DFT results

V$_{\mathrm{O}}$–V$_{\mathrm{O}}$ in monoclinic zirconium oxide (charge +1, spin 1/2, on the O site with 4 Zr at a mean 2.21 Å and the O site with 3 Zr at a mean 2.09 Å, about C1 symmetry, nucleus: Zr with 6 O at 2.05 to 2.18 Å, 4.14 Å from the atom with the most spin) was studied in PBEsol on HSE06 geometries, where its net spin on the atom (in its Voronoi cell) equals 0.175 electrons.